Calculated properties

Ti$_{2}$HfS$_{4}$Se$_{2}$ in P$\bar{3}$m1 by rVV10 (remark: without LO-TO splitting) → top optical phonon 333 cm-1